Calculated properties

Calculations on the reaction Ga-O + H2S → Ga-SH + H-O of one molecule with one Ga-O bond in amorphous Ga2O3 network (at one 2.01 Å bond picked as typical, with the attacked Ga bonded to 6 O, and the leaving O to 3 Ga at angles of 107° and 131° to the bond) with r2SCAN+rVV10 (remark: this method missed its lab check on reaction energies; a learned potential made the glass; other bonds change too; the search is unsure in glasses with a metal) yield a ΔG_rxn (25 °C, each gas at 1 bar) of 1.88 eV, a ΔG_rxn (400 °C, each gas at 1 bar) of 2.55 eV and a ΔG_rxn (900 °C, each gas at 1 bar) of 3.40 eV. With r2SCAN+rVV10, we obtain for the reaction S-S + HBr → S-Br + H-S of one molecule with one S-S bond in amorphous GeS2 (at one 2.06 Å bond picked as typical, with the attacked S bonded to 1 S and 1 Ge, and the leaving S to 1 S and 1 Ge at an angle of 94° to the bond) (remark: this method missed its lab check on reaction energies; a learned potential made the glass) a ΔG_rxn (25 °C, each gas at 1 bar) of 0.59 eV, a ΔG_rxn (400 °C, each gas at 1 bar) of 1.09 eV and a ΔG_rxn (900 °C, each gas at 1 bar) of 1.74 eV. Calculations on the reaction Si-O + H2S → Si-SH + H-O of one molecule with one Si-O bond in amorphous organosilicate dielectric (SiCOH) averaging 0.33 methyl groups per silicon atom (simulated as Si30C10O55H30) (at one 1.63 Å bond picked for a low product, with the attacked Si bonded to 3 O and 1 C, and the leaving O to 2 Si at an angle of 151° to the bond) with r2SCAN+rVV10 (remark: this method missed its lab check on reaction energies; the glass is a bond-switching model) yield a ΔG_rxn (25 °C, each gas at 1 bar) of 0.57 eV, a ΔG_rxn (400 °C, each gas at 1 bar) of 1.15 eV and a ΔG_rxn (900 °C, each gas at 1 bar) of 1.88 eV. With r2SCAN+rVV10, we obtain for the reaction Hf-O + H2 → Hf-H + H-O of one molecule with one Hf-O bond in amorphous Hf2Si2O5N2 network (at one 2.33 Å bond picked as typical, with the attacked Hf bonded to 5 O and 2 N, and the leaving O to 1 Si and 2 Hf at angles of 87° and 108° to the bond) (remark: this method missed its lab check on reaction energies; a learned potential made the glass; other bonds change too; the search is unsure in glasses with a metal; the attacked bond doesn't fully break) a ΔG_rxn (25 °C, each gas at 1 bar) of 1.70 eV, a ΔG_rxn (400 °C, each gas at 1 bar) of 2.20 eV and a ΔG_rxn (900 °C, each gas at 1 bar) of 2.88 eV. With r2SCAN+rVV10, we obtain for the reaction Zn-O + HCl → Zn-Cl + H-O of one molecule with one Zn-O bond in amorphous InGaZnO4 network (at one 1.92 Å bond picked for a low transition state, with the attacked Zn bonded to 4 O, and the leaving O to 2 Ga and 1 Zn at angles of 122° and 123° to the bond) (remark: this method missed its lab check on reaction energies; a learned potential made the glass; other bonds change too; the search is unsure in glasses with a metal; the molecule falls apart with no barrier; the attacked bond doesn't fully break; the energy may include a settling of the glass) a ΔG_rxn (25 °C, each gas at 1 bar) of 0.04 eV, a ΔG_rxn (400 °C, each gas at 1 bar) of 0.64 eV and a ΔG_rxn (900 °C, each gas at 1 bar) of 1.42 eV. With r2SCAN+rVV10, we obtain for the reaction Si-O + H2S → Si-SH + H-O of one molecule with one Si-O bond in amorphous HfSiO4 (at one 1.62 Å bond picked as typical, with the attacked Si bonded to 4 O, and the leaving O to 2 Si at an angle of 138° to the bond) (remark: this method missed its lab check on reaction energies; a learned potential made the glass; other bonds change too; the search is unsure in glasses with a metal) a ΔG_rxn (25 °C, each gas at 1 bar) of 1.47 eV, a ΔG_rxn (400 °C, each gas at 1 bar) of 2.13 eV and a ΔG_rxn (900 °C, each gas at 1 bar) of 2.97 eV. Calculations on the reaction La-O + HBr → La-Br + H-O of one molecule with one La-O bond in amorphous LaAlO3 (at one 2.43 Å bond picked as typical, with the attacked La bonded to 8 O, and the leaving O to 4 La at angles of 103°, 105° and 110° to the bond) with r2SCAN+rVV10 (remark: this method missed its lab check on reaction energies; a learned potential made the glass; other bonds change too; the search is unsure in glasses with a metal; the molecule falls apart with no barrier; the attacked bond doesn't fully break; includes a lasting rearrangement of the glass) yield a ΔG_rxn (25 °C, each gas at 1 bar) of 1.04 eV, a ΔG_rxn (400 °C, each gas at 1 bar) of 1.67 eV and a ΔG_rxn (900 °C, each gas at 1 bar) of 2.49 eV. Calculations on the reaction Zn-O + HF → Zn-F + H-O of one molecule with one Zn-O bond in amorphous Zn2SiO4 network (at one 2.09 Å bond picked as typical, with the attacked Zn bonded to 4 O, and the leaving O to 1 Si and 3 Zn at angles of 89°, 104° and 121° to the bond) with r2SCAN+rVV10 (remark: this method missed its lab check on reaction energies; a learned potential made the glass; other bonds change too; the search is unsure in glasses with a metal; the molecule falls apart with no barrier) yield a ΔG_rxn (25 °C, each gas at 1 bar) of 0.81 eV, a ΔG_rxn (400 °C, each gas at 1 bar) of 1.40 eV and a ΔG_rxn (900 °C, each gas at 1 bar) of 2.16 eV. Calculations on the reaction B-O + CH3OH → B-OCH3 + H-O of one molecule with one B-O bond in borophosphosilicate glass (Si28B6P4O75, B:P:Si = 3:2:14) (at one 1.38 Å bond picked for a low transition state, with the attacked B bonded to 3 O, and the leaving O to 1 B and 1 Si at an angle of 127° to the bond) with r2SCAN+rVV10 (remark: this method missed its lab check on reaction energies; the glass is a bond-switching model) yield a ΔG_rxn (25 °C, each gas at 1 bar) of -0.13 eV, a ΔG_rxn (400 °C, each gas at 1 bar) of 0.49 eV and a ΔG_rxn (900 °C, each gas at 1 bar) of 1.27 eV. With r2SCAN+rVV10, we obtain for the reaction Ge-Se + HCl → Ge-Cl + H-Se of one molecule with one Ge-Se bond in amorphous GeSe2 network (at one 2.36 Å bond picked as typical, with the attacked Ge bonded to 4 Se, and the leaving Se to 2 Ge at an angle of 102° to the bond) (remark: this method missed its lab check on reaction energies; a learned potential made the glass) a ΔG_rxn (25 °C, each gas at 1 bar) of 0.86 eV, a ΔG_rxn (400 °C, each gas at 1 bar) of 1.40 eV and a ΔG_rxn (900 °C, each gas at 1 bar) of 2.08 eV. With r2SCAN+rVV10, we obtain for the reaction Si-Si + H2S → Si-SH + H-Si of one molecule with one Si-Si bond in non-crystalline SiC hydrogenated to 42 at.% H (cell formula Si40C44H60) (at one 2.21 Å bond picked for a low transition state, with the attacked Si bonded to 1 H, 2 C and 1 Si, and the leaving Si to 3 C and 1 Si at angles of 88°, 100° and 115° to the bond) (remark: this method missed its lab check on reaction energies; the glass is a bond-switching model; other bonds change too; the attacked bond doesn't fully break) a ΔG_rxn (25 °C, each gas at 1 bar) of 1.54 eV, a ΔG_rxn (400 °C, each gas at 1 bar) of 2.16 eV and a ΔG_rxn (900 °C, each gas at 1 bar) of 2.94 eV. Calculations on the reaction Ge-O + HCl → Ge-Cl + H-O of one molecule with one Ge-O bond in amorphous GeO2 (at one 1.75 Å bond picked for a low transition state, with the attacked Ge bonded to 4 O, and the leaving O to 2 Ge at an angle of 128° to the bond) with r2SCAN+rVV10 (remark: this method missed its lab check on reaction energies; a learned potential made the glass) yield a ΔG_rxn (25 °C, each gas at 1 bar) of 0.12 eV, a ΔG_rxn (400 °C, each gas at 1 bar) of 0.62 eV and a ΔG_rxn (900 °C, each gas at 1 bar) of 1.26 eV. Calculations on the reaction Nb-O + CH3OH → Nb-OCH3 + H-O of one molecule with one Nb-O bond in amorphous Nb2O5 network (at one 2.05 Å bond picked for a low transition state, with the attacked Nb bonded to 6 O, and the leaving O to 2 Nb at an angle of 135° to the bond) with r2SCAN+rVV10 (remark: this method missed its lab check on reaction energies; a learned potential made the glass; the search is unsure in glasses with a metal; the attacked bond doesn't fully break) yield a ΔG_rxn (25 °C, each gas at 1 bar) of 0.41 eV, a ΔG_rxn (400 °C, each gas at 1 bar) of 1.11 eV and a ΔG_rxn (900 °C, each gas at 1 bar) of 1.98 eV. With r2SCAN+rVV10, we obtain for the reaction B-C + CH3OH → B-OCH3 + H-C of one molecule with one B-C bond in amorphous SiBCN with 8% H (modelled as Si28B24N54C8H10) (at one 1.65 Å bond picked for a low transition state, with the attacked B bonded to 2 N and 1 C, and the leaving C to 3 B and 1 Si at angles of 103°, 113° and 117° to the bond) (remark: this method missed its lab check on reaction energies; the glass is a bond-switching model; this glass's gap and easiest reactions may be those of defects) a ΔG_rxn (25 °C, each gas at 1 bar) of -0.57 eV, a ΔG_rxn (400 °C, each gas at 1 bar) of 0.11 eV and a ΔG_rxn (900 °C, each gas at 1 bar) of 0.99 eV. Calculations on the reaction Si-H + H2 → Si-H + H2 of one molecule with one Si-H bond in amorphous silicon nitride with excess silicon and 13 at.% incorporated H (SiN:H, simulated as Si52N56H16) (at one 1.49 Å bond picked for a low transition state, with the attacked Si bonded to 1 H, 2 N and 1 Si, and the leaving H to 1 Si) with r2SCAN+rVV10 (remark: this method missed its lab check on reaction energies; the glass is a bond-switching model; an exchange, so it measures only a rearrangement of the glass) yield a ΔGr (byproduct removed to the gas phase, T = 25 °C, pi = 1 bar for every gas) of 0.00 eV, a ΔGr (byproduct removed to the gas phase, T = 400 °C, pi = 1 bar for every gas) of 0.00 eV and a ΔGr (byproduct removed to the gas phase, T = 900 °C, pi = 1 bar for every gas) of 0.00 eV. With r2SCAN+rVV10, we obtain for the reaction Ta-O + H2S → Ta-SH + H-O of one molecule with one Ta-O bond in amorphous Ta2O5 network (at one 1.9 Å bond picked as typical, with the attacked Ta bonded to 6 O, and the leaving O to 2 Ta at an angle of 141° to the bond) (remark: this method missed its lab check on reaction energies; a learned potential made the glass; other bonds change too; the search is unsure in glasses with a metal; the attacked bond doesn't fully break) a ΔG_rxn (25 °C, each gas at 1 bar) of 2.30 eV, a ΔG_rxn (400 °C, each gas at 1 bar) of 2.99 eV and a ΔG_rxn (900 °C, each gas at 1 bar) of 3.88 eV. Calculations on the reaction Si-Si + HCl → Si-Cl + H-Si of one molecule with one Si-Si bond in glassy SiO_x at x = 1.75 (Si40O70 structural model) (at one 2.29 Å bond picked as typical, with the attacked Si bonded to 3 O and 1 Si, and the leaving Si to 3 O and 1 Si at angles of 108°, 109° and 111° to the bond) with r2SCAN+rVV10 (remark: this method missed its lab check on reaction energies; the glass is a bond-switching model) yield a ΔG_rxn (25 °C, each gas at 1 bar) of 1.00 eV, a ΔG_rxn (400 °C, each gas at 1 bar) of 1.61 eV and a ΔG_rxn (900 °C, each gas at 1 bar) of 2.40 eV.